First-principles data

| Crystal | Symmetry | Case | Functional | Work function φ [eV] |
|---|---|---|---|---|
| Ba2MgCu2 | Immm | (011) surface | r2SCAN | 2.05 |
| Ba$_{12}$PtAu$_{6}$ (21$\bar{3}$1) surface | R$\bar{3}$, No. 148 | - | r2SCAN | 2.32 |
| β-Ti$_{3}$Au (111) surface | Pm$\bar{3}$n, No. 223 | - | r2SCAN | 3.55 |
| Y3CuGe2 | Pnma | (102) surface | r2SCAN+rVV10 | 3.12 |
| Os$_{2}$Ir (010) surface | Cmcm, No. 63 | - | r2SCAN | 5.41 |
| Sc$_{3}$ZnGa$_{2}$ (01$\bar{1}$4) surface | P$\bar{3}$m1, No. 164 | - | r2SCAN | 3.98 |
| TiPd5Si | P4/mmm | (101) surface | r2SCAN | 4.53 |
| Zr2CuSi2 | C2/m | (112) surface | r2SCAN | 4.30 |
| Ge$_{5}$Te$_{6}$ (10$\bar{1}$) surface | C2/m, No. 12 | - | r2SCAN | 4.94 |
| antiperovskite Y$_{3}$AlC (110) surface | - | - | r2SCAN+rVV10 | 2.40 |
| CrB-type HfPt (111) surface | - | - | r2SCAN | 4.13 |
| ZrTa$_{3}$N$_{6}$ (111) surface | Ia$\bar{3}$, No. 206 | - | r2SCAN | 3.68 |